{"compound": "orthorhombic Ge3Ru2", "system": "Al(Ge) center, crystallographic site 8d, x/a = 0.17, y/b = 0.07, z/c = 0.59", "method": "DD-RSH-CAM", "(0/-) charge transition level above the VBM [eV]": 0.00, "(0/-) charge transition level below the CBM [eV]": 0.64}
{"compound": "monoclinic O2Zr", "space_group": "#14", "system": "Al(Zr) center", "method": "HSE06", "(0/-) charge transition level above the VBM [eV]": 0.91, "(0/-) charge transition level below the CBM [eV]": 4.30}
{"compound": "CdInPSe", "space_group": "#160", "system": "Cd(In) center", "method": "HSE06", "(0/-) charge transition level above the VBM [eV]": 0.05, "(0/-) charge transition level below the CBM [eV]": 1.31}
{"compound": "F3Y", "space_group": "#176", "system": "Ca(Y) center", "method": "r²SCAN with HSE06 band edges", "remark": "further charges may be stable", "(0/-) charge transition level above the VBM [eV]": 2.53, "(0/-) charge transition level below the CBM [eV]": 7.90}
{"compound": "triclinic La2O9W2", "system": "vanadium at the tungsten position, crystallographic site 2i, (x, y, z) = (0.34, 0.35, 0.8)", "method": "HSE06", "(+/-) charge transition level above the VBM [eV]": 1.63, "(+/-) charge transition level below the CBM [eV]": 2.86, "(-/2-) charge transition level above the VBM [eV]": 3.21, "(-/2-) charge transition level below the CBM [eV]": 1.28}
{"compound": "3C-CSi", "space_group": "#216", "system": "N(C)-Vac(C)", "method": "r2SCAN", "(3+/2+) charge transition level above the VBM [eV]": 0.77, "(2+/+) charge transition level above the VBM [eV]": 1.03, "(+/0) charge transition level above the VBM [eV]": 1.41, "(0/-) charge transition level above the VBM [eV]": 1.78}
{"compound": "paralaurionite (ClHOPb)", "system": "C(O) center", "method": "r²SCAN+rVV10 with HSE06 band edges", "(4+/3+) charge transition level above the VBM [eV]": 1.05, "(4+/3+) charge transition level below the CBM [eV]": 2.73, "(3+/2+) charge transition level above the VBM [eV]": 1.07, "(3+/2+) charge transition level below the CBM [eV]": 2.71, "(2+/+) charge transition level above the VBM [eV]": 1.46, "(2+/+) charge transition level below the CBM [eV]": 2.32}
{"compound": "monoclinic MgO4W", "system": "F(O) center, 4g site at (0.28, 0.39, 0.06)", "method": "r²SCAN with HSE06 band edges", "remark": "further charges may be stable", "(+/0) charge transition level above the VBM [eV]": 3.63, "(+/0) charge transition level below the CBM [eV]": 1.21}
{"compound": "hexagonal La2O3", "space_group": "#164", "system": "N(O)-Y(La)", "method": "HSE06", "remark": "the host may rearrange around N_O–Y_La(+5); N_O–Y_La(+5) may not be converged; the host may rearrange around N_O–Y_La(+4)", "(5+/4+) charge transition level above the VBM [eV]": 1.26, "(5+/4+) charge transition level below the CBM [eV]": 4.04}
{"compound": "GaN", "system": "Ti(Ga) center", "method": "HSE06", "remark": "further charges may be stable", "(+/0) charge transition level above the VBM [eV]": 2.99, "(+/0) charge transition level below the CBM [eV]": 0.21}
{"compound": "HfO4Zr", "space_group": "#7", "system": "F(O)-La(Hf), ordered alloy phase", "method": "HSE06", "(+/0) charge transition level above the VBM [eV]": 0.58, "(+/0) charge transition level below the CBM [eV]": 5.00, "(0/-) charge transition level above the VBM [eV]": 5.25, "(0/-) charge transition level below the CBM [eV]": 0.33, "(-/2-) charge transition level above the VBM [eV]": 5.27, "(-/2-) charge transition level below the CBM [eV]": 0.32}
{"compound": "bixbyite In2O3", "space_group": "#206", "system": "P(In) center, crystallographic site 24d, x/a = 0.28, y/b = 0, z/c = 0.25", "method": "r²SCAN with HSE06 band edges", "remark": "further charges may be stable", "(2+/+) charge transition level above the VBM [eV]": 2.50, "(2+/+) charge transition level below the CBM [eV]": 0.10, "(+/0) charge transition level below the CBM [eV]": 0.03}
{"compound": "Cu2GaInS4", "space_group": "#82", "system": "Mg(Cu) center, Wyckoff 2c, x = 0, y = 0.5, z = 0.25", "method": "r²SCAN with HSE06 band edges", "(+/0) charge transition level above the VBM [eV]": 1.65, "(+/0) charge transition level below the CBM [eV]": 0.02}
{"compound": "breyite (CaO3Si)", "system": "Vac(Si) center, crystallographic site 2i, (x, y, z) = (0.27, 0.77, 0.98)", "method": "r²SCAN with HSE06 band edges", "remark": "further charges may be stable", "(2+/+) charge transition level above the VBM [eV]": 1.06, "(2+/+) charge transition level below the CBM [eV]": 5.54, "(+/0) charge transition level above the VBM [eV]": 1.40, "(+/0) charge transition level below the CBM [eV]": 5.19, "(0/-) charge transition level above the VBM [eV]": 2.51, "(0/-) charge transition level below the CBM [eV]": 4.08}
{"compound": "AgCuAl2S4", "space_group": "I-42m", "system": "interstitial S", "method": "HSE06", "(+/0) charge transition level above the VBM [eV]": 0.31, "(+/0) charge transition level below the CBM [eV]": 2.26, "(0/2-) charge transition level above the VBM [eV]": 1.99, "(0/2-) charge transition level below the CBM [eV]": 0.59}
{"compound": "Li6Ho(BO3)3", "space_group": "P21/c", "system": "Mg on Ho's site", "method": "HSE06", "remark": "further charges may be stable; 4f levels left out", "(0/-) charge transition level above the VBM [eV]": 0.82, "(0/-) charge transition level below the CBM [eV]": 5.77}